crystal, case, theory, remark, result
"substrate-free Hf0.5Zr0.5O2 film 8 cation layers thick, cut parallel to the (110) plane of the monoclinic P21/c crystal", "alternating Hf and Zr planes, 2×1 supercell, clean surfaces", r2SCAN on r2SCAN+rVV10 geometries, not checked against measurements, surface energy (mean of both faces) 1.57 J/m²; energy relative to the bulk monoclinic (P21/c) phase 469.8 meV per cation; energy of the crystal that it was cut from relative to the bulk monoclinic (P21/c) phase 0.3 meV per cation; magnitude of the difference between its faces' vacuum levels 0.05 eV
"substrate-free HfO2 film 5 cation layers thick, cut parallel to the (111) plane of the monoclinic P21/c crystal", after replacement of 4 O with 4 NH per 49 Å² on each of the two surfaces, LDA on r2SCAN+rVV10 geometries, not checked against measurements, "surface energy (mean of both faces, relative to the crystal and free NH3 and H2O at 0 K) 2.94 J/m²; energy relative to the bulk monoclinic (P21/c) phase and free NH3 and H2O at 0 K 890.3 meV per cation; energy change from the bare film (per O replaced by NH, taking up NH3 and giving off H2O, negative if favorable) 0.979 eV"
unsupported 12-cation-layer ZrO2 (100) slab cleaved from the antipolar Pbca phase, "orientation given in the axes of a 10.1 × 5.3 × 5.1 Å cell, both faces clean", r2SCAN on r2SCAN+rVV10 geometries, not checked against measurements, surface energy (mean of both faces) 1.88 J/m²; energy relative to the bulk monoclinic (P21/c) phase 301.1 meV per cation; energy of the crystal that it was cut from relative to the bulk monoclinic (P21/c) phase 39.8 meV per cation; magnitude of the difference between its faces' vacuum levels 0.01 eV